Compound; Symmetry; System; Theory; Substitution energy [eV]
ScTiN2; Pmmn; Zr(Ti), site fraction 1/8; PBE; -0.01
La2CuAl7; P4mm; Fe(Cu), site fraction 1/4; r2SCAN; 1.28